crystal	space group	method	remark	highest zone-center phonon [cm-1]
C5FeS5	C2/c	rVV10	without LO-TO splitting	1370
Sr$_2$Zn$_2$GeSn	P-6m2	PET-OMat-S (machine-learned potential)	without LO-TO splitting	202